DFT results

LaPaO₄ (R3̄m) by PBEsol -> bulk modulus 190 GPa
LaMn2Ni3 (Cmmm) by r²SCAN -> bulk modulus 106 GPa
Sc₅ZrN₆ (C2/m) by r²SCAN -> bulk modulus 222 GPa
MgCoGa₄ (Pmma) by r2SCAN+rVV10 -> bulk modulus 95 GPa
CsZr₆Te₂ (I4/mmm) by r2SCAN+rVV10 -> bulk modulus 65 GPa
OsIr (P4/mmm) by r²SCAN -> bulk modulus 401 GPa
BeSiN₂ (Pbam) by r²SCAN -> bulk modulus 239 GPa
NiAlGe (F4̄3m) by PBEsol -> bulk modulus 134 GPa
BaW30Al4Ge2B32 (Cmmm) by r²SCAN -> bulk modulus 208 GPa
ZnBe₄Se₅ (P2₁) by r2SCAN+rVV10 -> bulk modulus 78 GPa
FrRu₂P₂ (I4/mmm) by r²SCAN -> bulk modulus 59 GPa
Z-phase CrTaN (P4/nmm) by r²SCAN -> bulk modulus 270 GPa
Au5Zn (Cmmm) by r²SCAN -> bulk modulus 147 GPa
Mn₆Sc₂O₉ (P3̄1m) by r²SCAN -> bulk modulus 140 GPa
SrY₃Si₄ (Cmcm) by r2SCAN+rVV10 -> bulk modulus 81 GPa
ordered Mg₀.₂₅Hg₀.₇₅S (I4̄2m) by r2SCAN+rVV10 -> bulk modulus 61 GPa